Compound  System  Method  Remark  Result
α-SiO₂(0001) (quartz) with 9.7 geminal Si–OH groups per nm²  surface O atom (bonded to H and Si, and to Si of the adsorbate; donating an H bond to O; 0.1 Å below the adsorbate-free surface's top heavy atom) beside intact adsorbed SiF2, areal coverage of 0.70 per square nanometer  r2SCAN ΔSCF on r2SCAN+rVV10 geometries  its lab check passed, but had no case like this  binding energy Eb of the oxygen 1s level with respect to the vacuum level of the surface without adsorbates (calibrated to one measured line) 538.85 eV; O 1s chemical shift referenced to the substrate's own O 1s line 0.84 eV; O 1s initial-state shift vs. the substrate line 0.86 eV; relaxation contribution to the O 1s chemical shift with respect to the substrate peak -0.02 eV
Si(100)(2×1) with 0.5 ML OH and 0.5 ML H paired on each dimer, with OH confined to one side of the row  surface O atom (bonded to H and Si, and to Ga of the adsorbate; 0.1 Å below the adsorbate-free surface's top heavy atom) beside the adsorbed product of the step O-H* + GaMe3 → O-GaMe2* + CH4, areal coverage of 0.85 per square nanometer  PBEsol ΔSCF on r2SCAN+rVV10 geometries  its lab check passed, but had no case like this; the surface is metastable, as it has a lower form; the product may have lower forms  binding energy Eb of the oxygen 1s level with respect to the vacuum level of the surface without adsorbates (calibrated to one measured line) 537.33 eV
hydroxylated wz-ZnO(0001) (5.6 μ-OH nm⁻²)  surface O atom (bonded to 2 Zn, and to In of the adsorbate; 0.1 Å above the adsorbate-free surface's top heavy atom) beside the adsorbed product of the step O-InMe(dmp)* + H2O → O-In(OH)(dmp)* + CH4 (earlier: InMe2(dmp) binds at O-H and loses Me as CH4; dmp = 3-dimethylaminopropyl), areal coverage of 0.92 per square nanometer  HSE06 ΔSCF on r2SCAN+rVV10 geometries  its lab check passed, but had no case like this; the slab has an unscreened polarization field; the slab's own field lowers the top's lines by roughly 0.2 eV against the substrate's; the product may have lower forms  binding energy Eb of the oxygen 1s level with respect to the vacuum level of the surface without adsorbates (calibrated to one measured line) 532.27 eV; O 1s chemical shift referenced to the substrate's own O 1s line -0.84 eV
amorphous layers of HfO₂ and SiO₂ between TiN(001) contacts with 1.7 × 10¹⁴ cm⁻² of additional oxygen  O atom (bonded to 2 Hf at 2.05 to 2.14 Å and 1 Ti at 2.06 Å; 2.8 Å from the defect's centre; 2.1 Å into the amorphous HfO2 from the electrode's outer plane) at an N vacancy (in the electrode's outer plane against the amorphous HfO2) in a stack  LAK ΔSCF on r2SCAN geometries  atoms' shifts narrowly missed their lab check; one small model of the interface; the stack has a lower, rebuilt form; the oxide's binding energies are probably too high  O 1s core-electron binding energy (CEBE) from the Fermi level, with one-line calibration to experiment 530.70 eV
β-phase Ga₂O₃ (010) facet with a hydroxyl layer of 5.8 terminally bound and 5.8 bridge-bonded OH per nm²  surface O atom (bonded to H and Ga, and to Zr of the adsorbate; 0.2 Å below the adsorbate-free surface's top heavy atom) beside the adsorbed product of the step O-H* + ZrCp(NMe2)3 → O-Zr(C5H5)(NMe2)2* + HNMe2, areal coverage of 0.73 per square nanometer  PBEsol ΔSCF on r2SCAN+rVV10 geometries  its lab check passed, but had no case like this; the product may have lower forms  binding energy Eb of the oxygen 1s level with respect to the vacuum level of the surface without adsorbates (calibrated to one measured line) 537.16 eV; O 1s chemical shift referenced to the substrate's own O 1s line 1.38 eV
bare, unpassivated (-111) surface of the monoclinic polymorph of HfO₂  surface O atom (bonded to 3 Hf, and to O of the adsorbate; 0.7 Å below the adsorbate-free surface's top heavy atom) beside adsorbed atomic O, areal coverage of 0.76 per square nanometer  r2SCAN ΔSCF on r2SCAN+rVV10 geometries  its lab check passed, but had no case like this; less sure, as electrons probably drifted into a level that the hole pulls down  binding energy Eb of the oxygen 1s level with respect to the vacuum level of the surface without adsorbates (calibrated to one measured line) 537.88 eV; O 1s chemical shift referenced to the substrate's own O 1s line 2.40 eV; relaxation contribution to the O 1s chemical shift with respect to the substrate peak 0.40 eV
clean (111) surface of platinum  O atom (bonded to C, and to Pt of the surface) of intact adsorbed HCOOH, areal coverage of 0.94 per square nanometer  r2SCAN ΔSCF on r2SCAN+rVV10 geometries  -  EB(O 1s) (EF = 0, calibrated to one experimental line) 531.94 eV
clean (111) surface of copper  O atom (in CO; bonded to C) of the adsorbed product of the step CoCp(CO)2 → Co(C5H5)(CO)* + CO*, areal coverage of 1.14 per square nanometer  PBEsol ΔSCF on r2SCAN+rVV10 geometries  its lab check passed, but had no case like this; not fully relaxed in its magnetic state; the product may have lower forms  EB(O 1s) (EF = 0, calibrated to one experimental line) 531.48 eV